First-principles data

hybrid DFT (HSE06) gives a (100)-oriented AuPd8 surface (I4/mmm) (12.4-Å-thick slab) a calculated band gap of 0.0 eV. HSE12 predicts that the (110) surface of Pb5S4Se (I4/m) (13.3 Å film) has a calculated band gap of 2.0 eV.